Simulation summary

Gd2O3 in Ia-3, Cl substituting for O, 1 in 24; PBEsol; energy of substitution 3.68 eV